| Compound | Case | Method | Nearest-neighbor Cl-Rh distance (shortest) [Å] | QTAIM (Bader) atomic charge of the Cl solute [e] | Expansion normal to the boundary relative to the clean boundary [Å] |
|---|---|---|---|---|---|
| Cl impurity in the coherent twin boundary (Σ3 [11̄0](111) symmetric tilt) of FCC Rh | replacing Rh, 5.33 solute atoms per nm² | r2SCAN | 2.27 | -0.38 | 0.16 |